Computed values

the reaction N2O* → N2* + O* on Ru(0001) precovered with 2.0 CH2CHCHCH2 per nm², 1.02 nm² cell
functional: harmonic transition-state theory on optB88-vdW//rev-vdW-DF2
remark: the same calculation in rev-vdW-DF2 missed its lab check on clean surfaces' barriers
log10(k1/s⁻¹), forward step, T = 200 °C: 12.2
log10(k1/s⁻¹), forward step, T = 300 °C: 12.4
log10(k1/s⁻¹), forward step, T = 400 °C: 12.5
log10 of the reverse reaction rate per site in s⁻¹ at unit coverages and 300 °C: -13.1
log₁₀ of the reaction probability per gas-surface collision at 300 °C, without blocking by the layer: 0.0

the reaction H2O* + O* → 2 OH* on Mo(110) precovered with 8.0 O per nm², 1.12 nm² cell
functional: harmonic transition-state theory on optB88-vdW//rev-vdW-DF2
remark: the same calculation in rev-vdW-DF2 missed its lab check on clean surfaces' barriers; the layer rearranges into a higher form than its reference, and a lower one may exist
lg(kf/s⁻¹) at 200 °C, site-normalised, unit coverages: 8.2
lg(kf/s⁻¹) at 300 °C, site-normalised, unit coverages: 9.0
lg(kf/s⁻¹) at 400 °C, site-normalised, unit coverages: 9.5
log10 of the reverse reaction rate per site in s⁻¹ at unit coverages and 300 °C: 6.8

the reaction RhCl(CO)2* + O* → RhCl(CO)* + CO2* on Rh(100)
functional: harmonic transition-state theory on r²SCAN+rVV10//rev-vdW-DF2
remark: the same calculation in rev-vdW-DF2 missed its lab check on barriers; the saddle is only one stage's, and another may be higher; a lower path, on which other bonds change too, may exist; DFT didn't follow the whole path
lg(kf/s⁻¹) at 200 °C, site-normalised, unit coverages: -2.4
lg(kf/s⁻¹) at 300 °C, site-normalised, unit coverages: 0.3
lg(kf/s⁻¹) at 400 °C, site-normalised, unit coverages: 2.1
log10 of the reverse reaction rate per site in s⁻¹ at unit coverages and 300 °C: 4.3

reaction CuCl* + Si(CH3)3* → Cu* + SiCl(CH3)3* on Cu(111)
functional: harmonic transition-state theory on optB88-vdW//rev-vdW-DF2
remark: the same calculation in rev-vdW-DF2 missed its lab check on barriers; the path's real top is probably higher; only an estimate, as no saddle converged
lg(kf/s⁻¹) at 200 °C, site-normalised, unit coverages: -5.8
lg(kf/s⁻¹) at 300 °C, site-normalised, unit coverages: -2.7
lg(kf/s⁻¹) at 400 °C, site-normalised, unit coverages: -0.6
log10 of the reverse reaction rate per site in s⁻¹ at unit coverages and 300 °C: -2.0

reaction Cu(CH3C(O)CHC(CH2)O)(P(CH3)3)* → Cu(P(CH3)3)* + CH3C(O)CHC(CH2)O* on Al/Cu-terminated θ-CuAl2(101)
functional: harmonic transition-state theory on RPBE//rev-vdW-DF2
remark: the saddle has no imaginary mode on a rigid slab; DFT didn't follow the whole path; an earlier saddle may be higher
log10(k1/s⁻¹), forward step, T = 200 °C: 13.0
log10(k1/s⁻¹), forward step, T = 300 °C: 13.1
log10(k1/s⁻¹), forward step, T = 400 °C: 13.1
log10 of the reverse reaction rate per site in s⁻¹ at unit coverages and 300 °C: 5.6

PFO* → PF* + O* on Co(0001)
functional: harmonic transition-state theory on optB88-vdW//rev-vdW-DF2
remark: the same calculation in rev-vdW-DF2 missed its lab check on barriers
log10(k1/s⁻¹), forward step, T = 200 °C: 4.9
log10(k1/s⁻¹), forward step, T = 300 °C: 6.3
log10(k1/s⁻¹), forward step, T = 400 °C: 7.2
log10 of the reverse reaction rate per site in s⁻¹ at unit coverages and 300 °C: 4.3

the reaction iPr-amd* → CH3CH(CH3)NC(CH2)NCH(CH3)CH3* + H* on Al/Cu-terminated η2-CuAl(001) (axes b < c < a), iPr-amd: N,N'-diisopropylacetamidinate
functional: harmonic transition-state theory on r²SCAN+rVV10//rev-vdW-DF2
remark: the same calculation in rev-vdW-DF2 missed its lab check on barriers
log10(k1/s⁻¹), forward step, T = 200 °C: -1.4
log10(k1/s⁻¹), forward step, T = 300 °C: 1.1
log10(k1/s⁻¹), forward step, T = 400 °C: 2.9
log10 of the reverse reaction rate per site in s⁻¹ at unit coverages and 300 °C: 4.2

fragmentation Ta(CH3)2(NH)Cl2(a) → Ta(CH3)2Cl2(a) + NH(a) on (10-11)-oriented ε-TaN with nitrogen termination
functional: harmonic transition-state theory on RPBE//rev-vdW-DF2
remark: the barrier may be far too high, as the path may not begin at the reactant's lowest pose; only an estimate, as no saddle converged
log10(k1/s⁻¹), forward step, T = 200 °C: 8.5
log10(k1/s⁻¹), forward step, T = 300 °C: 9.5
log10(k1/s⁻¹), forward step, T = 400 °C: 10.2
log10 of the reverse reaction rate per site in s⁻¹ at unit coverages and 300 °C: 6.0

reaction Ni(tmeda)(CH3)Cl* + H* → Ni(tmeda)Cl* + CH4* on Al-terminated NiAl(100), tmeda: tetramethylethylenediamine
functional: harmonic transition-state theory on optB88-vdW//rev-vdW-DF2
remark: the same calculation in rev-vdW-DF2 missed its lab check on barriers; a bond is so stretched that an adsorbate may be little more than its pieces
lg(kf/s⁻¹) at 200 °C, site-normalised, unit coverages: -1.5
lg(kf/s⁻¹) at 300 °C, site-normalised, unit coverages: 0.8
lg(kf/s⁻¹) at 400 °C, site-normalised, unit coverages: 2.3

CH2CH(CH2)NC(CH2)NC(CH2)CH2* → CH2C(CH2)NC(CH2)N* + CH2CHCH2* on the Ni/Si-terminated NiSi(010) surface (b < a < c)
functional: harmonic transition-state theory on RPBE//rev-vdW-DF2
remark: may include a sideways shift of the top layer, which this method favours
log10(k1/s⁻¹), forward step, T = 200 °C: 6.1
log10(k1/s⁻¹), forward step, T = 300 °C: 7.4
log10(k1/s⁻¹), forward step, T = 400 °C: 8.4

the reaction Si3H8* → SiH3SiHSiH3* + H* on Co/Si-terminated CoSi(100) precovered with 1.3 iPr-amd per nm², 1.56 nm² cell, iPr-amd: N,N'-diisopropylacetamidinate
functional: harmonic transition-state theory on optB88-vdW//rev-vdW-DF2
remark: the same calculation in rev-vdW-DF2 missed its lab check on clean surfaces' barriers; an adsorbate has partly split; an adsorbed state may be short-lived; it may split as it lands
log10(k1/s⁻¹), forward step, T = 200 °C: 10.9
log10(k1/s⁻¹), forward step, T = 300 °C: 11.3
log10(k1/s⁻¹), forward step, T = 400 °C: 11.6

the reaction SiBrN(CH3)2* → N(CH3)2* + SiBr* on Si-terminated C49-TiSi2(021) (axes a < c < b)
functional: harmonic transition-state theory on rev-vdW-DF2
remark: this method missed its lab check on barriers
log10(k1/s⁻¹), forward step, T = 200 °C: 10.6
log10(k1/s⁻¹), forward step, T = 300 °C: 11.0
log10(k1/s⁻¹), forward step, T = 400 °C: 11.4
log10 of the reverse reaction rate per site in s⁻¹ at unit coverages and 300 °C: 7.2

reaction of adsorbed TiF4 with adsorbed Si to form adsorbed TiF3 and adsorbed SiF on Si/Ti-terminated Ti5Si3(0001)
functional: harmonic transition-state theory on rev-vdW-DF2
remark: this method missed its lab check on barriers; the program warned about an electronic state; a lower path, on which other bonds change too, may exist
lg(kf/s⁻¹) at 200 °C, site-normalised, unit coverages: -1.5
lg(kf/s⁻¹) at 300 °C, site-normalised, unit coverages: 1.0
lg(kf/s⁻¹) at 400 °C, site-normalised, unit coverages: 2.8
log10 of the reverse reaction rate per site in s⁻¹ at unit coverages and 300 °C: 0.6

step HfCl4* + SiH3* → HfCl3* + SiH3Cl* on the Si-terminated (210) facet of HfSi (axes b < c < a)
functional: harmonic transition-state theory on r²SCAN+rVV10//rev-vdW-DF2
remark: the same calculation in rev-vdW-DF2 missed its lab check on barriers
lg(kf/s⁻¹) at 200 °C, site-normalised, unit coverages: 2.0
lg(kf/s⁻¹) at 300 °C, site-normalised, unit coverages: 3.9
lg(kf/s⁻¹) at 400 °C, site-normalised, unit coverages: 5.2
log10 of the reverse reaction rate per site in s⁻¹ at unit coverages and 300 °C: 8.0

CH3CCHCCH2(ads) → CH3CCHCCH(ads) + H(ads) on Al-terminated Ni2Al3(10-11)
functional: harmonic transition-state theory on rev-vdW-DF2
remark: this method missed its lab check on barriers
log10(k1/s⁻¹), forward step, T = 200 °C: 2.4
log10(k1/s⁻¹), forward step, T = 300 °C: 4.4
log10(k1/s⁻¹), forward step, T = 400 °C: 5.8
log10 of the reverse reaction rate per site in s⁻¹ at unit coverages and 300 °C: 2.6

Cl elimination from adsorbed Si2Cl6 to adsorbed SiCl2SiCl3 on Si-terminated IrSi(011) (lattice axes b < a < c) carrying 10.2 P/nm², 1.57 nm² cell
functional: harmonic transition-state theory on rev-vdW-DF2
remark: this method missed its lab check on clean surfaces' barriers; the saddle has no imaginary mode on a rigid slab; DFT didn't follow the whole path
log10(k1/s⁻¹), forward step, T = 200 °C: 5.9
log10(k1/s⁻¹), forward step, T = 300 °C: 7.0
log10(k1/s⁻¹), forward step, T = 400 °C: 7.9
log10 of the reaction probability per gas-surface collision at 300 °C: -5.7

Cl–H bond cleavage in HCl* on Al-terminated Al3Ta(110) precovered to 9.3 C per nm², 1.4 nm² cell
functional: harmonic transition-state theory on optB88-vdW//rev-vdW-DF2
remark: the same calculation in rev-vdW-DF2 missed its lab check on clean surfaces' barriers; the surface itself rearranges; an adsorbed state may be short-lived; the layer has a lower arrangement that the search missed; the barrier may be far too high, as the path may not begin at the reactant's lowest pose; the layer rearranges into a higher form than its reference, and a lower one may exist; the search may have missed a lower arrangement of the layer; may include a further rebuilding of the surface
log10(k1/s⁻¹), forward step, T = 200 °C: 7.4
log10(k1/s⁻¹), forward step, T = 300 °C: 8.2
log10(k1/s⁻¹), forward step, T = 400 °C: 8.8

conversion of Al(N(CH3)2)* + H* to Al* + HN(CH3)2* over RuAl(110) (Al/Ru-terminated)
functional: harmonic transition-state theory on optB88-vdW//rev-vdW-DF2
remark: the same calculation in rev-vdW-DF2 missed its lab check on barriers; the saddle is only one stage's, and another may be higher; DFT didn't follow the whole path
lg(kf/s⁻¹) at 200 °C, site-normalised, unit coverages: -1.0
lg(kf/s⁻¹) at 300 °C, site-normalised, unit coverages: 1.4
lg(kf/s⁻¹) at 400 °C, site-normalised, unit coverages: 3.0
log10 of the reverse reaction rate per site in s⁻¹ at unit coverages and 300 °C: 7.0

decomposition of surface-bound HCOOH to surface-bound CHOH and O on Ir(111) with 2.9 coadsorbed PF3 per nm², 1.03 nm² cell
functional: harmonic transition-state theory on r²SCAN+rVV10//rev-vdW-DF2
remark: the same calculation in rev-vdW-DF2 missed its lab check on clean surfaces' barriers
log10(k1/s⁻¹), forward step, T = 200 °C: 1.7
log10(k1/s⁻¹), forward step, T = 300 °C: 3.5
log10(k1/s⁻¹), forward step, T = 400 °C: 4.8
log10 of the reverse reaction rate per site in s⁻¹ at unit coverages and 300 °C: 5.3

HfN(100) surface step HfNCl3(a) → HfCl3(a) + N(a) (Hf/N-terminated face)
functional: harmonic transition-state theory on rev-vdW-DF2
remark: this method missed its lab check on barriers; the saddle has no imaginary mode on a rigid slab; the barrier may be too low, as DFT didn't follow the whole path
log10(k1/s⁻¹), forward step, T = 200 °C: -25.5
log10(k1/s⁻¹), forward step, T = 300 °C: -18.8
log10(k1/s⁻¹), forward step, T = 400 °C: -14.2
log10 of the reverse reaction rate per site in s⁻¹ at unit coverages and 300 °C: 6.0

dissociation of adsorbed SiH3N(CH3)2 into adsorbed N(CH3)2 and SiH3 on the Si-terminated NbSi2(10-12) surface precovered with 13.7 silicon atoms per nm², 1.53 nm² cell
functional: harmonic transition-state theory on RPBE//rev-vdW-DF2
remark: the surface itself rearranges; the layer has a lower arrangement that the search missed
log10(k1/s⁻¹), forward step, T = 200 °C: 6.9
log10(k1/s⁻¹), forward step, T = 300 °C: 7.9
log10(k1/s⁻¹), forward step, T = 400 °C: 8.5

elementary step SiH2Cl2* → SiHCl2* + H* on the Si termination of tetragonal WSi2(112) at 18.5 nm⁻² W precoverage, 1.24 nm² cell
functional: harmonic transition-state theory on rev-vdW-DF2
remark: this method missed its lab check on clean surfaces' barriers; the surface itself rearranges; an adsorbed state may be short-lived; it may split as it lands; the layer is metastable; only an estimate, as no saddle converged; may be too fast, as any rise to the separated fragments isn't counted; a reactant or product has no intact minimum; further bonds break past the saddle
log10(k1/s⁻¹), forward step, T = 200 °C: 13.0
log10(k1/s⁻¹), forward step, T = 300 °C: 13.0
log10(k1/s⁻¹), forward step, T = 400 °C: 13.1

reaction Ti(N(CH3)2)2Cl2* → Ti(N(CH3)2)Cl2* + N(CH3)2* on Al-terminated γ-TiAl(110) precovered with 3.7 CH3CH(CH2)CH3 per nm², 1.37 nm² cell
functional: harmonic transition-state theory on RPBE//rev-vdW-DF2
remark: the surface itself rearranges; the layer rearranges into a higher form than its reference, and a lower one may exist; may include a further rebuilding of the surface; may be too fast, as any rise to the separated fragments isn't counted; the reactant is unbound in this method, so this means little
log10(k1/s⁻¹), forward step, T = 200 °C: -42.8
log10(k1/s⁻¹), forward step, T = 300 °C: -33.9
log10(k1/s⁻¹), forward step, T = 400 °C: -27.6

hydrogen transfer to the surface (SiHI2* → SiI2* + H*) on Si-terminated Mo3Si(110) with an initial Si adatom density of 11.8 nm⁻², 1.35 nm² cell
functional: harmonic transition-state theory on RPBE//rev-vdW-DF2
log10(k1/s⁻¹), forward step, T = 200 °C: 5.7
log10(k1/s⁻¹), forward step, T = 300 °C: 6.9
log10(k1/s⁻¹), forward step, T = 400 °C: 7.8

the reaction Al(CH3)2F* → Al(CH3)F* + CH3* on Al/Co-terminated CoAl(110)
functional: harmonic transition-state theory on optB88-vdW//rev-vdW-DF2
remark: the same calculation in rev-vdW-DF2 missed its lab check on barriers
log10(k1/s⁻¹), forward step, T = 200 °C: 9.2
log10(k1/s⁻¹), forward step, T = 300 °C: 9.7
log10(k1/s⁻¹), forward step, T = 400 °C: 10.1
log10 of the reverse reaction rate per site in s⁻¹ at unit coverages and 300 °C: 4.3
log10 of the reaction probability per gas-surface collision at 300 °C: 0.0

SiH2SiH* → SiH2* + SiH* on Co/Si-terminated CoSi2(110)
functional: harmonic transition-state theory on RPBE//rev-vdW-DF2
remark: the barrier may be far too high, as the path may not begin at the reactant's lowest pose; no saddle, as the path falls straight to the products
log10(k1/s⁻¹), forward step, T = 200 °C: 5.6
log10(k1/s⁻¹), forward step, T = 300 °C: 7.0
log10(k1/s⁻¹), forward step, T = 400 °C: 7.9
log10 of the reverse reaction rate per site in s⁻¹ at unit coverages and 300 °C: 6.6

Rh(CH2CHCH2)(CO)2(ads) → Rh(CH2CHCH)(CO)2(ads) + H(ads) on Si-terminated RhSi(011), MnP structure with axes b < a < c, at an I precoverage of 7.6 nm⁻², 1.58 nm² cell
functional: harmonic transition-state theory on rev-vdW-DF2
remark: this method missed its lab check on clean surfaces' barriers; an adsorbed state may be short-lived; the layer rearranges into a higher form than its reference, and a lower one may exist; only an estimate, as no saddle converged; may be too fast, as any rise to the separated fragments isn't counted
log10(k1/s⁻¹), forward step, T = 200 °C: -17.4
log10(k1/s⁻¹), forward step, T = 300 °C: -12.7
log10(k1/s⁻¹), forward step, T = 400 °C: -9.4

CH3CC(ads) → CH2CC(ads) + H(ads) on Si-terminated Mo5Si3(110)
functional: harmonic transition-state theory on rev-vdW-DF2
remark: this method missed its lab check on barriers; the barrier may be too low, as DFT didn't follow the whole path
log10(k1/s⁻¹), forward step, T = 200 °C: -1.9
log10(k1/s⁻¹), forward step, T = 300 °C: 0.5
log10(k1/s⁻¹), forward step, T = 400 °C: 2.1
log10 of the reverse reaction rate per site in s⁻¹ at unit coverages and 300 °C: 3.8

reaction HI* + O* → OH* + I* on Sc/Si-terminated ScSi(010) (axes c < a < b)
functional: harmonic transition-state theory on optB88-vdW//rev-vdW-DF2
remark: the same calculation in rev-vdW-DF2 missed its lab check on barriers
lg(kf/s⁻¹) at 200 °C, site-normalised, unit coverages: 12.5
lg(kf/s⁻¹) at 300 °C, site-normalised, unit coverages: 12.4
lg(kf/s⁻¹) at 400 °C, site-normalised, unit coverages: 12.4
log10 of the reverse reaction rate per site in s⁻¹ at unit coverages and 300 °C: -6.2

the reaction Ni(CH2CHCH2)(Cp)* → Ni(CH2CCH2)(Cp)* + H* on Ni-terminated δ-Ni2Si(100) (axes b < a < c) precovered with 5.7 CH3 per nm², 1.05 nm² cell
functional: harmonic transition-state theory on RPBE//rev-vdW-DF2
remark: the layer rearranges into a higher form than its reference, and a lower one may exist; may be too fast, as any rise to the separated fragments isn't counted; the reactant is unbound in this method, so this means little
log10(k1/s⁻¹), forward step, T = 200 °C: 5.0
log10(k1/s⁻¹), forward step, T = 300 °C: 6.4
log10(k1/s⁻¹), forward step, T = 400 °C: 7.3

H loss from adsorbed Rh(CH2CHCH2)(CO)2 to give Rh(CH2CHCH)(CO)2* and H* on Al/Rh-terminated RhAl(110) with 15.8 atoms/nm² of predeposited Al, 1.01 nm² cell
functional: harmonic transition-state theory on optB88-vdW//rev-vdW-DF2
remark: the same calculation in rev-vdW-DF2 missed its lab check on clean surfaces' barriers; the surface itself rearranges; may be too fast, as any rise to the separated fragments isn't counted
log10(k1/s⁻¹), forward step, T = 200 °C: -6.8
log10(k1/s⁻¹), forward step, T = 300 °C: -3.3
log10(k1/s⁻¹), forward step, T = 400 °C: -0.9
log10 of the reaction probability per gas-surface collision at 300 °C: -2.5